Compound	Symmetry	Theory	Bulk modulus [GPa]
MgLi2SiSe4	No. 121	PBEsol	38
Pb2HgSnTe2Se2	No. 10	PET-MAD-S 1.6 (machine-learned potential)	44
Hf5ZrC3O2	P1	MACE-MPA-0 (machine-learned potential)	202
ordered Mo0.5W2.5Si	No. 115	r²SCAN	292
Ta4CoIr5Al6	No. 121	PET-OMat-S (machine-learned potential)	191
FeCoPt6	No. 225	r²SCAN	245
ordered Cs2PdTe0.5Se1.5	No. 6	PBEsol	26